Calculated properties

According to r2SCAN meta-GGA, the (20-21) surface plane of InV2N (space group P63/mmc) has a surface energy of 1.6 J/m².
According to r2SCAN meta-GGA, MoSc6O12 (space group R-3) has a bulk modulus of 179 GPa.
According to r2SCAN meta-GGA, NaBiS2 (sodium bismuth sulfide) (space group R-3m) has a shear modulus of 28 GPa and a Young's modulus of 69 GPa.
According to an optimally tuned hybrid (PBE-based, with a spin-orbit correction), Ca2CdAs2 (space group Cmc21) has a calculated excess of the least direct gap over the band gap, by the optimally tuned hybrid of 0.00 eV.